Al₃Sc (L12, Cu3Au structure type), Σ5 (310)[001] symmetric tilt GB, Ru on Sc site, 1.06 nm² per solute atom by RPBE (remark: not checked against measurements; the solute relaxes over 1 Å off that site) -> segregation energy at the most stable site, relative to a substitutional site in bulk Al₃Sc (negative = favorable segregation) -0.95 eV
Cl substituting for Al at the coincidence interface of Al3Sc(111) with O-terminated α-quartz SiO2(0001), substituting for Al 0.4 Å from the interface plane, one solute atom per 0.87 nm², matched at 3:4 surface cells, rotated by 30°, SiO2 strained by 1.7% and 1.7% by r2SCAN (remark: not checked against measurements; an idealized interface, with no sites tried inside the SiO2; the partner has distorted; a lower structure may exist) -> ΔE_seg from a substitutional site in bulk Al₃Sc (negative = attractive) -3.93 eV
Si substituting for Sc at the coincidence interface of Al3Sc(111) with Ti-terminated TiN(111), one solute atom per 0.87 nm², matched at 1:4 surface cells, rotated by 0°, TiN strained by -3.4% and -3.4% by PBEsol (remark: not checked against measurements; an idealized interface, with no sites tried inside the TiN) -> segregation energy at the most stable site, relative to a substitutional site in bulk Al₃Sc (negative = favorable segregation) -1.79 eV
Al substituting for Sc at the coincidence interface of Al₃Sc(111) with N-terminated WC-type TaN(0001), one antisite in an interface area of 0.87 nm², surface-cell ratio 1:4, relative rotation 0°, mismatch accommodated in TaN (-1.6%, -1.6%) by RPBE (remark: not checked against measurements; an idealized interface, with no sites tried inside the TaN) -> segregation energy at the most stable site, relative to a substitutional site in bulk Al₃Sc (negative = favorable segregation) -0.81 eV
Sc-for-Al substitution at the coincidence-type interphase boundary between (111)-oriented Al₃Sc and (0001)-oriented Ru, one antisite atom per 0.87 nm², matched at 3:13 surface cells, rotated by 16.1°, Ru strained by 2.7% and 2.7% by PBEsol (remark: not checked against measurements; an idealized interface, with no sites tried inside the Ru) -> segregation energy at the most stable site, relative to a substitutional site in bulk Al₃Sc (negative = favorable segregation) -0.52 eV